Simulation summary

rhombohedral Hf3YN4 in R-3m, no. 166 by r²SCAN → rms Fermi velocity 9.08 10⁵ m/s, intraband plasma frequency for a-axis polarisation 7.11 eV, b-axis plasma frequency 7.11 eV, c-axis plasma energy ħω_p 6.49 eV
trigonal CdSb2 in P-3m1, no. 164, (01-11) face by r²SCAN+D4 → surface energy σ 0.39 J/m^2
orthorhombic ordered MgSe0.8S0.2 in Cmc2_1, no. 36 by HSE06 → net magnetic moment μ 0.00 μ_B/atom
orthorhombic PdNb2 in Fmmm, no. 69, (117) face by r²SCAN → surface energy σ 2.29 J/m^2
anti-rutile dititanium nitride, (101) face by r²SCAN → work function 3.03 eV
monoclinic indium arsenate in P2_1/c, no. 14 by r²SCAN → formation energy -1.50 eV per atom; vs measured: InAsO4 (phase not stated): formation enthalpy -1.69 eV/atom (298 K)
triclinic Cr8O21 in P-1, no. 2 by r²SCAN+U with independent particles and r²SCAN+U's gap → spread in the absorption edge across light polarizations 0.37 eV, high-frequency dielectric constant ε∞ in the independent-particle approximation 5.93, absorption coefficient at 589 nm 4.61 per μm, theoretical maximum solar cell efficiency for a film 50 nm thick 13.4 %
tetragonal pentavanadium trisilicide in I4/mcm, no. 140 by r²SCAN → net magnetic moment μ 0.00 μ_B/atom
tetragonal Zn3PdSc4 in P4/mmm, no. 123 by r²SCAN → ρph(300 K) along the best-conducting direction (r2SCAN, SOC-corrected where applicable) 22.84 μΩ·cm
tetragonal Pt2Sc in I4_1/amd, no. 141, (116) face by r²SCAN → surface energy σ 1.75 J/m^2
orthorhombic In5Gd2 in Cmmm, no. 65 by Meep, on r²SCAN → dense-line contrast of the mask 92.8 %, two-pitch best-focus delta of the mask 15.6 nm
Ca4Se3S in R3m by r²SCAN+rVV10 → net magnetic moment μ 0.00 μ_B/atom